First-principles data

Formula  System  Method  Remark  2D elastic constant C11 of one layer [N/m]  2D elastic constant C12 of one layer [N/m]
bilayer of α-In₂Se₃-type In₂S₃ (fourfold side up) on α-In₂Se₃-type In₂S₃ (fourfold side down) sliding from AbBcA BaCcB to AbBcA CbAaC stacking  P = 1 GPa along the layer normal, ABC notation starting at the bottom, uppercase for anion sites  rev-vdW-DF2  not checked against measurements  78.2  28.0